| Compound | Symmetry | Case | Theory | Remark | Result | measured |
|---|---|---|---|---|---|---|
| β-Zn2P2O7 | C2/m | - | HSE06@PBE | - | computed band gap 5.59 eV | - |
| NiAl | P-3m1 | - | rev-vdW-DF2 | - | average DOS within approximately ±0.2 eV of the Fermi level 0.695 states/eV per atom; avg. Fermi velocity v_F 3.765 10⁵ m/s | - |
| YOI | P4/nmm | fixed BiOI cell | r²SCAN | - | hole eff. mass (directional harmonic avg.) 0.717 m₀ | - |
| Nd3Co2Si3 | Cmcm | - | GGA-PBE | - | cell volume per atom 20.0 A^3/atom | - |
| Hf2MoCN2 | P3m1 | ε_biax = -0.5% in the (0001) plane | PET-OMat-S (machine-learned potential) | - | cell volume per atom 11.4 A^3/atom | - |
| Cu2AlGaO4 | P-3m1 | - | GGA-PBE | - | enthalpy of formation -1.69 eV atom⁻¹ | - |
| InI | - | sheet | HSEsol | - | computed smallest valence-to-conduction band gap at the same k-point 2.527 eV | - |
| AlB7N8 | Imm2 | - | PBE+D3(BJ) | - | cell length a 2.577 Å; lattice constant b 25.95 Å; lattice constant c 4.531 Å; density 2.353 g/cc; average nearest-neighbor distance ⟨d_NN⟩ 1.477 Å | - |
| NiCu | P-6m2 | - | GGA-PBE | doubtful: it includes the strain energy of another functional's geometry | energy per atom referenced to the CuPt-type structure 14.19 meV atom⁻¹ | - |
| MoCoNi2 | Pmmm | - | rev-vdW-DF2 | not the ground state | average DOS within approximately ±0.4 eV of the Fermi level 1.328 states/eV per atom; highest spin magnetic moment among all atomic sites 0.697 μ_B | - |
| NaLaAl2As2 | Pm | - | PET-OMAD-S (machine-learned potential) | - | cell volume per atom 23.9 A^3/atom | - |
| SiRu | R-3m | - | SevenNet-0 (machine-learned potential) | - | enthalpy of formation -0.56 eV atom⁻¹ | SiRu (phase not stated): formation enthalpy -67 kJ/mol (298 K) |
| Y2GaAlO6 | R3 | - | MACE-MPA-0 (machine-learned potential) | - | cell volume per atom 12.0 A^3/atom | - |
| Mn3Sn | P6_3/mmc | ferromagnetic order | RPBE | - | magnetic moment per atom 1.26 μ_B/atom | - |
| Ge3Si3N8 | Imm2 | -2% biaxial strain in the (001) plane | HSE06@PBE | - | computed band gap 3.26 eV | - |
| Sc3YAl2N6 | Cm | - | GGA-PBEsol | - | hole eff. mass (directional harmonic avg.) 0.645 m₀ | - |